Simulation summary

| Formula | Space group | Method | G [GPa] | E [GPa] |
|---|---|---|---|---|
| Au7Li2Pd3 | Fmmm | r2SCAN | 33 | 91 |
| CdP4 (cadmium tetraphosphide) | P41212 | r²SCAN+rVV10 | 33.4 | 86.2 |
| LiO6Ti3 | Cm | r2SCAN | 71 | 189 |
| Al2BeS4 | I-4 | r2SCAN | 39 | 97 |
| AgCdCuSe4Si | Pc | r2SCAN | 19 | 52 |
| In4Se3Te2 | C2/m | r²SCAN+rVV10 | 23 | 60 |
| Cu3GeH | Pm-3m | r²SCAN+rVV10 | 35 | 97 |
| Dy2GaSn | P21/m | r²SCAN+rVV10 | 50 | 123 |
| CrCu6O8 | Fm-3m | r²SCAN+U | 46 | 126 |
| Al2GdPd5 | I4/mmm | r2SCAN | 61 | 161 |
| MnCo5Ga2 | I4/mmm | r2SCAN | 97 | 248 |
| Fe5Si | P-3m1 | r2SCAN | 49 | 134 |
| Br2GeNd2 | P-3m1 | r²SCAN+rVV10 | 16 | 41 |
| Sm3AlO6 | Cmc21 | r2SCAN | 64 | 168 |
| Hf4Co | Cmcm | r2SCAN | 47 | 125 |
| Cd4LiSr | P-6m2 | r2SCAN | 21 | 54 |
| AgAlS2 (silver aluminum sulfide) | P3m1 | r2SCAN | 33 | 88 |
| double perovskite Ca2O6ScTa | - | r2SCAN | 98 | 247 |
| Li4NiSi2O7 | Cc | r²SCAN+U | 43 | 111 |
| Mg3Se2Te | Cc | r²SCAN+rVV10 | 16 | 42 |
| SiAs2 (silicon diarsenide) | Pnma | r²SCAN+D4 | 20 | 48 |
| Ba2O8Sn3 | C2/m | r²SCAN+rVV10 | 36 | 98 |
| RhTc | P-6m2 | r2SCAN | 157 | 405 |
| Ca2NdTaO6 | P21 | r2SCAN | 68 | 176 |
| N4Sc5Zr | C2/m | r2SCAN | 108 | 262 |
| NiP4Si3 | I-42m | r2SCAN | 71 | 176 |
| AsCuNa2 | Cmcm | r2SCAN | 21 | 53 |
| MgHfN2 | R-3m | r2SCAN | 144 | 347 |
| double perovskite Ca2InO6Sb | - | r2SCAN | 80 | 204 |
| Ba2In3Pd | Cm | r2SCAN | 14 | 37 |
| InSe3Y | Pnma | r²SCAN+rVV10 | 33 | 84 |
| Ca5N5P | Pbcm | r2SCAN | 61 | 153 |